- ferroelectric orthorhombic hafnium(IV) oxide, hydrogen interstitial next to a magnesium-on-hafnium substitution: DFT-r2SCAN (remark: the host may rearrange around Mg_Hf–H_i(+1)) metastable (+/0) thermodynamic transition level above the valence band edge 0.16 eV